First-principles data

orthorhombic K$_2$O$_2$ (potassium peroxide) (space group Cmce, No. 64) / DFT-PBE / heat of formation -1.05 eV per atom [lab value: K2O2 (orthorhombic, Cmce): formation enthalpy = -495.8 kJ/mol, or -1.2847 eV/atom (298 K)]
tetragonal GdPd$_6$Ag (space group P4/mmm, No. 123) / DFT (r2SCAN) / heat of formation -0.42 eV per atom
V4W3Ir5 (space group P4/mmm) / DFT (r2SCAN) / heat of formation -0.31 eV per atom
AgCo3CrS5 (space group R3m) / DFT (r2SCAN) / heat of formation -0.57 eV per atom
monoclinic NaMn$_2$O$_4$ (space group C2/m, No. 12) / r2SCAN+U / heat of formation -1.86 eV per atom
GdAu2 (space group P6222) / DFT (r2SCAN) / heat of formation -0.76 eV per atom
trigonal Hf$_4$B$_2$O (space group P$\bar{3}$m1, No. 164) / DFT (r2SCAN) / heat of formation -1.15 eV per atom
trigonal BiPt$_2$Te$_3$ (space group P$\bar{3}$m1, No. 164) / r2SCAN+rVV10 / heat of formation -0.39 eV per atom
hexagonal Zr$_3$Ti$_2$GaAl$_3$ (space group P6$_3$/mcm, No. 193) / DFT (r2SCAN) / heat of formation -0.46 eV per atom
cubic Hf$_4$Re$_3$Co (space group Im$\bar{3}$m, No. 229) / DFT (r2SCAN) / heat of formation -0.35 eV per atom
orthorhombic BaZnS$_2$ (space group Pnma, No. 62) / DFT (r2SCAN) / heat of formation -1.69 eV per atom
hexagonal Gd$_2$MnCl (space group P6$_3$/mmc, No. 194) / DFT-PBE / heat of formation -0.70 eV per atom
monoclinic Pb$_2$As$_2$O$_7$ (lead pyroarsenate) (space group C2, No. 5) / DFT (r2SCAN) / heat of formation -1.39 eV per atom
triclinic Li$_2$Ni$_3$RuO$_8$ (space group P$\bar{1}$, No. 2) / r2SCAN+U / heat of formation -1.27 eV per atom
Sc2CoCuGa2 (space group P21/m) / DFT-PBE / heat of formation -0.52 eV per atom
triclinic SrSe$_{11}$O$_{23}$ (space group P1, No. 1) / r2SCAN+rVV10 / heat of formation -0.92 eV per atom
monoclinic KNaTiO$_3$ (space group C2/c, No. 15) / r2SCAN+rVV10 / heat of formation -2.71 eV per atom
orthorhombic Ba$_2$Fe$_3$NiAs$_4$ (space group Ibam, No. 72) / DFT (r2SCAN) / heat of formation -0.69 eV per atom
tetragonal CsZnAsSe$_4$ (space group I$\bar{4}$, No. 82) / DFT (r2SCAN) / heat of formation -0.64 eV per atom
monoclinic HgCo$_3$O$_6$ (space group C2/m, No. 12) / r2SCAN+U / heat of formation -0.94 eV per atom
orthorhombic VCl$_2$·H$_2$O (space group Cmcm, No. 63) / r2SCAN+rVV10 / heat of formation -1.40 eV per atom
tetragonal TiF$_4$ (titanium tetrafluoride) (space group I4/mmm, No. 139) / r2SCAN+rVV10 / heat of formation -3.61 eV per atom [lab value: TiF4 (Pnma): formation enthalpy = -1650 kJ/mol (298 K)]
monoclinic BaGeO$_2$ (space group C2/c, No. 15) / DFT (r2SCAN) / heat of formation -2.17 eV per atom
tetragonal Li$_7$Sc$_2$Zn$_3$ (space group P4/mmm, No. 123) / DFT-PBE / heat of formation -0.15 eV per atom
ReB2 (space group R-3m) / DFT (r2SCAN) / heat of formation -0.38 eV per atom
tetragonal KCdAs (space group P4/nmm, No. 129) / HSEsol / heat of formation -0.50 eV per atom
rhombohedral TlNbO$_3$ (thallium niobate) (space group R$\bar{3}$, No. 148) / DFT-PBEsol / heat of formation -2.16 eV per atom
rhombohedral Lu$_2$Co$_{15}$Zn$_2$ (space group R$\bar{3}$m, No. 166) / DFT (r2SCAN) / heat of formation -0.08 eV per atom
orthorhombic LiMg$_3$Pt$_2$As (space group Cmme, No. 67) / DFT (r2SCAN) / heat of formation -0.72 eV per atom
tetragonal BaSr$_2$SnS$_4$ (space group P4/mmm, No. 123) / DFT (r2SCAN) / heat of formation -1.90 eV per atom
monoclinic CsAg$_3$Se$_2$ (space group C2/m, No. 12) / r2SCAN+rVV10 / heat of formation -0.53 eV per atom
tetragonal CsNaS (space group P4/nmm, No. 129) / hybrid DFT (HSE06) / heat of formation -1.16 eV per atom